Simulation summary

AlB3N4 [P3m1]; DFT-PBEsol; hole effective mass mh* harmonically averaged over directions 0.948 m_e